Within ωB97M-V/SMD//B3LYP-D4, the aqueous cleavage of the Si-C bond of Si(CH3)(OH)2-CH3 (a cluster model of a low-k organosilicate) by OH⁻ (3 further explicit waters, etchant at 1 mol/L, associative path) (remark: this method missed its lab check) is found to have a reactant-complex free energy at 25 °C, referenced to the free reactants of -0.1 kJ mol⁻¹, a ΔG of TS1 for Si-O bond formation at 25 °C with respect to the separate reactants of 64.5 kJ mol⁻¹, a G(adduct intermediate) − G(separated reactants) at 25 °C of 54.6 kJ mol⁻¹, a ΔG‡(TS2) with respect to the separated reactants for Si–C scission with H transfer at 25 °C of 132.7 kJ mol⁻¹ and a product-complex free energy at 25 °C, referenced to the free reactants of -95.7 kJ mol⁻¹.
A Sr atom occupying a Pb lattice site (SrPb) in tetragonal TiPbO3 (μi = μi(pure element) for every species) was studied in DFT-HSE06 (remark: not checked against measurements), where its formation energy for EF in the middle of the band gap equals -4.45 eV, its stable charge state q at midgap EF equals 0.00 e and its formation energy (charge 0, Fermi level at VBM) equals -4.45 eV.
Within PBEsol on r2SCAN geometries, Sn on Ta's site in amorphous TaB2 (mean over sites) (remark: not checked against measurements; a learned potential made the glass; only 2 sites gave a value; sites were chosen for an easy hop of the host's atom) is found to have an Eb(solute–V_Ta), neighbouring pair, positive for attraction of 0.74 eV.
Within r2SCAN with spin–orbit coupling, CoReB [Pnma] (remark: not checked against measurements; the lattice has imaginary phonons at 295 K in one or more functionals) is found to have a Sharvin conductance per unit area through the (001) plane of 0.414 ×10¹⁵ S/m², a Sharvin conductance per unit area through the (100) plane of 0.327 ×10¹⁵ S/m², a Sharvin conductance per unit area through the (010) plane of 0.656 ×10¹⁵ S/m², a Sharvin conductance per unit area through the (110) plane of 0.593 ×10¹⁵ S/m², a Sharvin conductance per unit area through the (101) plane of 0.364 ×10¹⁵ S/m² and a Sharvin conductance per unit area through the (011) plane of 0.610 ×10¹⁵ S/m².
Within RPBE on r2SCAN geometries, a neutral Mo monovacancy (VMo) in AlMo3 [Pm-3n] (remark: not checked against measurements) is found to have a defect formation energy with the Mo chemical potential set to bulk Mo of 3.05 eV.
Within HISS + transition-state theory with r2SCAN prefactors, V_O in a-In-Ga-Zn-O (In:Ga:Zn = 1:4:1) (174-atom model no. 5) (remark: a learned potential made the glass; not checked against measurements) is found to have a log10 of the diffusion pre-exponential factor D0 in cm²/s, charge state +2, 100 to 400 °C of -0.1.
Within r2SCAN on r2SCAN+rVV10 geometries, a vacuum-separated Hf0.5Zr0.5O2 (100) slab containing 2 cation planes and constructed from the antipolar orthorhombic structure (space group Pbca) (indexed with a = 10.0 Å, b = 5.2 Å, c = 5.1 Å, alternating Hf/Zr layers, no adsorbates) (remark: not checked against measurements; it may have no barrier to the lower form; only metastable) is found to have a surface energy σ (mean of both faces) of 1.83 J/m2, a relative energy ΔE referenced to monoclinic P21/c bulk of 1553.1 meV per cation and an abs(E_vac(top face) − E_vac(bottom face)) of 0.00 eV.
the Pt(111)/wz-Al0.67Sc0.33N(0001)/Pt(111) heterostructure under short-circuit conditions (8 cation planes thick, ordered alloy with zigzag chains of the rarer cation, fcc Pt strained to fit the film, abrupt single-domain model, with Ta in place of the metal of the electrode's first plane at its top interface, polarized toward the top interface, planes counted from the interface that the polarization points away from) was studied in r2SCAN+rVV10 (remark: not checked against measurements; an electrode reconstructed), where its average cation Bader charge in cation layer 7 equals 2.23 e and its average cation Bader charge in cation layer 8 equals 2.04 e.
The reaction Si-OH + H2S → Si-SH + H2O of one molecule with one Si-OH bond in amorphous SiO2 with one OH group to six Si (modelled as Si36O75H6) (mean over 3 typical bonds) was studied in PBE0-D3(BJ) on r2SCAN+rVV10 geometries (remark: barely checked against measurements; the glass is a bond-switching model; probably about 0.2 eV too low, to judge by coupled cluster on molecules; at some sites a higher saddle may lie on the way), where its TS energy (relative to the isolated molecule and bare glass) equals 1.50 eV and its energy barrier relative to the most stable pre-reaction complex at the bond equals 1.92 eV.
The Hf-C pair (HfAl–CAl) in sapphire (Al2O3) (charge +1, spin 1/2, about C3 symmetry, nucleus: Al with 6 O at 1.77 to 2.21 Å, 3.0 Å from the atom with the most spin, mean of 3 alike) was studied in r2SCAN on HSE06 geometries (remark: this charge is never the stable one; the sign means little, as η is near 1), where its aluminum-27 nuclear quadrupole coupling eQV_zz/h equals -6.89 MHz.
Within LAK on r2SCAN geometries, an O atom (bonded to 2 In and 1 Ga at 1.85 to 2.12 Å) in a-InGaZnO (In:Ga:Zn = 1:2:1) (defect-free, melt-quenched sample 5) (remark: such values missed their lab check; a learned potential made the glass) is found to have a nuclear quadrupole coupling constant C_Q of ¹⁷O of -3.20 MHz.
A C atom (in a molecule with no bond to the surface; bonded to 3 H and C; one of 3 alike) of intact adsorbed NEt3 on Si(100)-(2×1), with one OH and one H on each dimer, and every OH on the same side of the row (coverage 0.85 per nm²) was studied in r2SCAN on r2SCAN+rVV10 geometries (remark: the surface is metastable, as it has a lower form), where its ground-state Bader charge of C equals 0.03 e, its QTAIM charge of C in the presence of the core hole, including the hole's charge equals -1.10 e, its ΔN_Bader of the adsorbate (core-hole state minus ground state, overestimates charge transfer) equals 0.07 and its range of initial-state C 1s core-level shifts among like atoms (max − min) equals 0.06 eV.
Within rev-vdW-DF2//r2SCAN+rVV10, the reaction O(g) → O(surface) on initially bare Ag(100), after adsorbing 18.1 O per nm² (1.33 nm² cell) (remark: r2SCAN+rVV10 missed its lab check; a rebuilt layer, which a real surface needn't reach; the slab may be too thin) is found to have a mean energy change of the reaction on going from zero to this coverage of -3.51 eV.
near-interface W_Ga in an a-HfO2/a-InGa3Zn2O8 stack (site in the amorphous InGa3Zn2O8 film, 0.9 Å off interface 2, CN = 4 (O)) was studied in HISS (remark: one site in one model; includes a wider rearrangement of the stack), where its effective correlation energy U for defect charge q = +1 equals -0.64 eV.
An H atom (neighbours Ga at 1.67 Å (which has 4 O), In at 2.22 Å (4 O); nearest O at 2.52 and 2.56 Å) at an O vacancy holding two H (charge +2; as one H on metal and a hydroxyl; the missing O was bonded to 2 In and 2 Ga; nearest metals Ga at 2.0 Å, In at 2.3 Å, Ga at 2.3 Å, In at 3.0 Å and In at 3.3 Å) in amorphous ternary oxide containing indium and gallium in a mole ratio of 1 to 1 was studied in DFT-r2SCAN (remark: such values missed their lab check, which had only other elements; a learned potential made the glass), where its electric quadrupole coupling constant C_Q of the ²H nucleus equals 0.061 MHz and its electric-field-gradient (EFG) asymmetry η equals 0.09.
an N vacancy plus H close to the interface between Si3N4 and a polar face of Al0.25Ga0.75N (1.4 Å inside the a-Si3N4 layer, measured from interface 2 with the N-face (000-1) of Al0.25Ga0.75N) was studied in HISS (remark: one site in one model; the passivant doesn't stay bonded at the defect; its depth differs with its charge; not checked against measurements), where its passivation reaction energy relative to H2 molecules, with the Fermi level at Al0.25Ga0.75N midgap (negative if exothermic) equals -1.96 eV.
Within DFT-r2SCAN, an O atom (bonded to 1 Ga and 3 Zn; 2.68 Å from the defect) at interstitial H (charge -1; as H on metal; nearest metals Zn at 1.6 Å, Zn at 1.7 Å, Ga at 2.8 Å, Ga at 3.3 Å and Zn at 3.4 Å) in amorphous ternary oxide containing gallium and zinc in a mole ratio of 1 to 1 (remark: not checked against measurements; a learned potential made the glass; usually not the lowest form at this charge; includes a lasting rearrangement of the glass; without the cell's charged background, about 0.2 eV higher per unit of positive charge; with the core hole its sign may differ) is found to have an initial-state O 1s core-level binding energy shift relative to the O average in the defect-free film of 0.21 eV and a change in the atom's initial-state O 1s binding energy on introducing the defect of -0.23 eV.
the reaction Ir(MeCp)(chd)* + H* → Ir(chd)* + MeCpH* on Ir(211) precovered with 5.5 H per nm² (1.82 nm² cell, MeCpH: 1-methylcyclopentadiene, chd: 1,3-cyclohexadiene) was studied in harmonic transition-state theory on rev-vdW-DF2 (remark: this method missed its lab check on clean surfaces' barriers; an adsorbate's ring lies on the surface, and has nearly left its metal; the barrier may be too low, as DFT didn't follow the whole path; a lower path may have been missed; may be too fast, as any rise to the separated fragments isn't counted), where its log₁₀(k1/s⁻¹), forward step, per site with θ = 1 for each adsorbed reactant, T = 200 °C equals 6.4, its log₁₀(k1/s⁻¹), forward step, per site with θ = 1 for each adsorbed reactant, T = 300 °C equals 7.7 and its log₁₀(k1/s⁻¹), forward step, per site with θ = 1 for each adsorbed reactant, T = 400 °C equals 8.5.
The C-Bi pair (CGe–BiGe) in Ge (at the measured lattice, charge 0, spin 1/2, about C3v symmetry, nucleus: Ge with 4 Ge at 2.43 to 2.45 Å, 6.61 Å from the atom with the most spin, mean of 3 alike) was studied in r2SCAN on HSE06 geometries (remark: the isotropic part lacks core polarization), where its isotropic ⁷³Ge hyperfine constant equals -6.76 MHz and its ⁷³Ge axial hyperfine parameter b (defined by A∥ = a + 2b) equals -0.59 MHz.
Within RPBE//rev-vdW-DF2, Al(C2H5)3Cl(ads) on NiAl(100) with Al termination (remark: the same calculation in rev-vdW-DF2 missed its lab check) is found to have a formation energy ΔEf with respect to solid aluminum and gaseous CH4, HCl and H2 of 3.02 eV.
gaseous TiH(iPr)3 (name: hydridotriisopropyltitanium) was studied in ωB97X-D3(BJ), where its centre-to-ligand Ti–H distance equals 1.738 Å, its minimum Ti–C distance between central atom and ligand equals 2.047 Å, its longest Ti–C distance from the central atom to a ligand equals 2.057 Å, its θ_min(C–Ti–C) equals 107 °, its max. bond angle C-Ti-C equals 111 ° and its minimum C-Ti-H angle equals 108 °.
GaAlAs2 in the P-4m2 structure with 3.12% substitution of Al by Cd (3.4×10²⁰ cm⁻³) (atomically ordered alloy, neutral dopants on a regular lattice, r2SCAN cell of the dopant-free crystal, SOC off) was studied in TASK on r2SCAN geometries (remark: not checked against measurements), where its shift of the lowest VBM sublevel (doped − undoped) equals -0.298 eV, its share of the valence-band-edge spectral weight in the lowest split level equals 17 %, its doping shift ΔEv of the second-lowest-energy component of the split VB edge equals 0.109 eV and its spectral weight of the second-lowest VBM-derived level equals 82 %.
A Rh atom occupying a Si lattice site (RhSi) in β-Si3N4 [P63/m] (charge -1, spin 1, about C1 symmetry, nucleus: Si with 4 N at 1.66 to 1.76 Å, 2.91 Å from the atom with the most spin) was studied in PBEsol on HSE06 geometries, where its spin density integrated over the atom's Voronoi cell equals 0.022 electrons.
Cu substituting for Sc at the Σ3 (112)[1-10] symmetric tilt grain boundary in L12 Al3Sc (1.22 solute atoms per nm²) was studied in PBEsol + Landauer transport (remark: the same calculation in r2SCAN missed its lab check on pure metals' clean boundaries; the solute changed the boundary's structure; may not be converged), where its solute-induced increase in specific grain boundary resistance equals -0.040 fΩ m², its resistance-area product equals 1.70 fΩ m², its average electron reflection coefficient equals 48.9 % and its Landauer G/A equals 0.2884 ×10¹⁵ S/m².